{"compound": "an interstitial O2 molecule in amorphous In-Ga-Zn oxide (In:Ga:Zn = 2:1:2)", "method": "HISS", "remark": "a learned potential made the glass; not checked against measurements, and a related check on crystals missed", "s.d. of the 0/-2 charge transition level (CTL) among sites beside voids [eV]": 0.30, "s.d. of the -1/-2 charge transition level (CTL) among sites beside voids [eV]": 0.46}